Calculated properties

| compound | space group | functional | formation energy [eV per atom] |
|---|---|---|---|
| LaAlSn | #187 | DFT (r2SCAN) | -0.7 |